Calculated properties

Crystal, Symmetry, Functional, Calculated E_gap [eV]
Rh₃Ta, P6₃/mmc, hybrid DFT (HSE06), 0.00